{"compound": "Ba3Nb2VO9", "space_group": "P-3m1, no. 164", "method": "r2SCAN+U shifted to the HSE06 gap", "theoretical onset above band gap [eV]": 0.40, "onset of direct absorption at 10 per μm [eV]": 1.91, "direct absorption at 589 nm [per μm]": 56, "efficiency of an ideal solar cell 0.5 μm thick by direct absorption [%]": 20.1}